Computed values

Task: estimate the rev-vdW-DF2 result for Ta(CH2)(CH3) adsorbed on Si-terminated TaSi2(10-12).
Answer: sum of net atomic Bader charges over the adsorbate -0.26 e, work function change upon adsorption at one adsorbate per 1.53 nm² -0.31 eV and harmonic ν_max of the adsorbate 3003 cm^-1

Task: estimate the r²SCAN result for the hcp Ru(0001) / C11b MoSi2(110) junction (listed bottom to top, 3:1 surface-cell match, strain ≤ 1.9%, close-packed rows parallel) (remark: an idealized interface).
Answer: interlayer spacing between the lower Ru and the upper MoSi2 2.17 Å, nearest-neighbor Ru-Si separation between the lower Ru and the upper MoSi2 2.36 Å and nearest-neighbor Ru-Mo separation between the lower Ru and the upper MoSi2 2.69 Å

Q: What does ωB97M-V with measured sublimation enthalpies and rev-vdW-DF2's formation energy of the solid give for the reaction Ni(iPr-amd)2(g) + 4 SiH3Cl(g) → NiSi2(s) + 2 CH3CH(CH3)NCCH2(g) + 2 SiCl2(g) + 2 CH3CN(g) + C2H2(g) + 10 H2(g) (iPr-amd: N,N'-diisopropylacetamidinate) (remark: this method missed its lab check)?
A: The 298 K reaction enthalpy is 8.95 eV.

Task: estimate the HSE06 result for an N-Ga3 dangling bond near the polar Al0.25Ga0.75N/Si3N4 interfaces (0.9 Å into the Al0.25Ga0.75N from interface 2, the N face, (000-1), of Al0.25Ga0.75N against Si3N4, total charge 0, reaction: N• + H2 → N-H + H) (remark: one path at one site in one model; the released atom ends up bonded, not free; the start is hardly a minimum; not checked against measurements).
Answer: Ea,fwd 0.03 eV and reaction energy ΔEr (EFS − EIS) -1.15 eV

Task: estimate the r²SCAN with a full core hole result for an O atom (neighbours Ga at 1.84 Å (which has 4 O), Ga at 1.84 Å (4 O), Zn at 2.00 Å (4 O)) in amorphous indium gallium zinc oxide with an atomic ratio of In:Ga:Zn = 1:3:2 (quenched sample #1, defects: none, rearranged to lower energy, broadening: 1 eV, energy calibration: measured ZnO peak) (remark: not checked against measurements; a learned potential made the glass).
Answer: maximum cross-section σ_max of the 1st of 2 O K-edge absorption peaks 1.14 Mb and O K-edge XANES peak height (absolute cross section, 2nd of 2 peaks) 1.24 Mb

Q: What does LDA give for an SnS-type monolayer of SnTe (at +2% biaxial strain, relaxed from a polar start) (remark: not checked against measurements)?
A: The theoretical E_gap is 0.66 eV.

Q: What does r²SCAN give for a Ga atom (bonded to 5 O; 3.90 Å from the defect) at an O vacancy holding one H (charge -1; as H on metal; the missing O was bonded to 3 In; nearest metals Ga at 1.6 Å, In at 2.1 Å, In at 2.1 Å, In at 2.2 Å and In at 3.9 Å) in amorphous indium gallium zinc oxide with an atomic ratio of In:Ga:Zn = 10:1:1 (remark: such values missed their lab check; a learned potential made the glass; it may ionize in a larger cell; metals trap two of the electrons, and in HSE06 such forms are almost never as stable as charge +1)?
A: The nuclear quadrupole coupling constant C_Q of ⁷¹Ga is -22.8 MHz and the asymmetry parameter of the nuclear quadrupole interaction is 0.71.

Task: estimate the DD-r²SCAN + one-dimensional multiphonon theory with HSE06 coupling result for Ga on Si's site next to Pt on Si's site in diamond cubic Si [Fd-3m] (net spin 1 μB at charge 0 and 0 μB at charge -1) (remark: the spin is unsure; from an extrapolated curve; such values missed their lab check badly, and real capture can be far faster).
Answer: electron capture cross-section σn at 300 K via direct multiphonon emission, defect charge q = 0 before capture 2.2e-16 cm²